{"formula": "PbSi4", "sg": "R3m", "xc": "PET-OMat-S (machine-learned potential)", "enthalpy of formation [eV per atom]": 0.28}
{"formula": "Pt3TeSe5", "sg": "P3m1", "xc": "MACE-MPA-0 (machine-learned potential)", "remark": "doubtful: it includes the strain energy of another functional's geometry", "enthalpy of formation [eV per atom]": -0.34}
{"formula": "Ti2Si3C3Sn2", "sg": "R3m", "xc": "DFT (PBEsol)", "remark": "doubtful: it includes the strain energy of another functional's geometry", "enthalpy of formation [eV per atom]": 0.33}
{"formula": "VSe", "sg": "Cmcm", "xc": "PET-OMat-S (machine-learned potential)", "remark": "doubtful: it relaxed to a cell whose proportions differ from the given one's by over 8%", "enthalpy of formation [eV per atom]": -0.55}
{"formula": "AlIn2P2Sb", "sg": "P3m1", "xc": "PET-OMAD-S (machine-learned potential)", "enthalpy of formation [eV per atom]": -0.16}
{"formula": "barium calcium niobium oxide (BaCaNb2O6)", "sg": "P4/mmm", "xc": "DFT (PBE)", "remark": "doubtful: it includes the strain energy of another functional's geometry", "enthalpy of formation [eV per atom]": -2.87}
{"formula": "Ga2In4SbAs5", "sg": "C2", "xc": "DFT (PBE)", "remark": "doubtful: it includes the strain energy of another functional's geometry", "enthalpy of formation [eV per atom]": -0.23}
{"formula": "RbLiS2", "sg": "P3m1", "xc": "DFT (PBE)", "enthalpy of formation [eV per atom]": -0.77}
{"formula": "Ga2AlSbAs2", "sg": "P3m1", "xc": "DFT (LDA)", "enthalpy of formation [eV per atom]": -0.26}
{"formula": "Y2InBN4", "sg": "Cm", "xc": "revPBE", "remark": "doubtful: it includes the strain energy of another functional's geometry", "enthalpy of formation [eV per atom]": -0.77}
{"formula": "intermetallic Fe5Rh4Cu", "sg": "P4/m", "xc": "SCAN", "remark": "doubtful: it includes the strain energy of another functional's geometry", "enthalpy of formation [eV per atom]": -0.15}
{"formula": "titanium gallium oxide (TiGa3O6)", "sg": "R3", "xc": "DFT (PBE)", "enthalpy of formation [eV per atom]": -2.02}
{"formula": "BN", "sg": "P63/mmc", "case": "started as NiAs type", "xc": "PET-OMat-S (machine-learned potential)", "remark": "doubtful: it includes the strain energy of another functional's geometry", "enthalpy of formation [eV per atom]": 0.54, "experimental value": "BN (phase not stated): formation enthalpy = -60.7 kcal/mol (powder, 298 K, combustion calorimetry)"}
{"formula": "cobalt vanadium arsenide (CoVAs2)", "sg": "Pmn21", "xc": "DFT (PBEsol)", "enthalpy of formation [eV per atom]": -0.39}
{"formula": "intermetallic ScCd4", "sg": "I4/m", "xc": "AM05", "remark": "doubtful: it includes the strain energy of another functional's geometry", "enthalpy of formation [eV per atom]": -0.12}
{"formula": "hafnium zirconium vanadium nitride (HfZrVN3)", "sg": "P-3m1", "case": "P-3m1 order with 0% unlike pairs", "xc": "DFT (PBEsol)", "remark": "doubtful: it includes the strain energy of another functional's geometry", "enthalpy of formation [eV per atom]": -1.68}